First-principles data

1. FeRuIr (space group Imm2): r2SCAN mean Bader charge on iron atoms 0.59 e, mean Bader charge on ruthenium atoms -0.02 e, mean Bader charge on iridium atoms -0.57 e
2. monoclinic Eu-Pd compound Eu5Pd2 (space group C2/c, monoclinic): r2SCAN mean Bader charge on europium atoms 0.81 e, mean Bader charge on palladium atoms -2.02 e
3. orthorhombic C4H5BK2O7 (space group P212121, orthorhombic): r²SCAN+rVV10 mean Bader charge on potassium atoms 0.89 e, mean Bader charge on hydrogen atoms 0.42 e, mean Bader charge on boron atoms 2.42 e, mean Bader charge on carbon atoms 0.83 e, mean Bader charge on oxygen atoms -1.37 e
4. orthorhombic LiRaP (lithium radium phosphide) (space group Pnma, orthorhombic): r²SCAN+rVV10 mean Bader charge on lithium atoms 0.86 e, mean Bader charge on radium atoms 1.30 e, mean Bader charge on phosphorus atoms -2.16 e
5. hexagonal LaIrSb (lanthanum iridium antimonide) (space group P-62m, hexagonal): r2SCAN mean Bader charge on lanthanum atoms 1.48 e, mean Bader charge on iridium atoms -1.32 e, mean Bader charge on antimony atoms -0.16 e
6. tetragonal V-Mn compound V2Mn (space group I4/mmm, tetragonal): r2SCAN mean Bader charge on vanadium atoms 0.42 e, mean Bader charge on manganese atoms -0.84 e
7. orthorhombic Ta-Nb-Ga compound TaNb3Ga2 (space group Cmmm, orthorhombic): r2SCAN mean Bader charge on tantalum atoms 0.14 e, mean Bader charge on niobium atoms 0.48 e, mean Bader charge on gallium atoms -0.79 e
8. monoclinic KNa4SbO5 (space group C2/m, monoclinic): r2SCAN mean Bader charge on potassium atoms 0.81 e, mean Bader charge on sodium atoms 0.85 e, mean Bader charge on antimony atoms 2.89 e, mean Bader charge on oxygen atoms -1.42 e
9. C9H16O5Si2 (space group C2/c): r²SCAN+rVV10 mean Bader charge on hydrogen atoms 0.05 e, mean Bader charge on silicon atoms 3.23 e, mean Bader charge on carbon atoms 0.01 e, mean Bader charge on oxygen atoms -1.47 e
10. triclinic InVO(PO4) (space group P-1, triclinic): r²SCAN+U mean Bader charge on indium atoms 1.43 e, mean Bader charge on vanadium atoms 2.02 e, mean Bader charge on phosphorus atoms 3.88 e, mean Bader charge on oxygen atoms -1.47 e
11. Mg4Cu2Zn (space group R-3m): r2SCAN mean Bader charge on magnesium atoms 1.47 e, mean Bader charge on copper atoms -2.29 e, mean Bader charge on zinc atoms -1.32 e
12. tetragonal Ag-Hf-Sn compound Ag2HfSn (space group P4/mmm, tetragonal): r2SCAN mean Bader charge on silver atoms -0.44 e, mean Bader charge on hafnium atoms 1.45 e, mean Bader charge on tin atoms -0.58 e